compound, functional, remark, log10 of the forward rate constant in s⁻¹ (200 °C), log10 of the forward rate constant in s⁻¹ (300 °C), log10 of the forward rate constant in s⁻¹ (400 °C), "log10 of the backward rate constant in s⁻¹ (300 °C, per site at unit coverages)", log10 of the reaction probability per collision from the gas (300 °C)
"CH₂CCHCCH(ads) → CH₂CCHC(ads) + CH(ads) on NiSi(010) (Ni–Si termination, axis order b < a < c)", harmonic transition-state theory on r2SCAN+rVV10//rev-vdW-DF2, the same calculation in rev-vdW-DF2 missed its lab check on barriers, -3.9, -0.8, 1.3, -0.7, 0.0